MACE-MPA-0 (machine-learned potential) gives LaPdCo4 intermetallic [Cmmm] a volume of 15.6 Å³/atom.

HISS gives TiRh2Al3 intermetallic [P4/mmm] a theoretical band gap of 0.00 eV.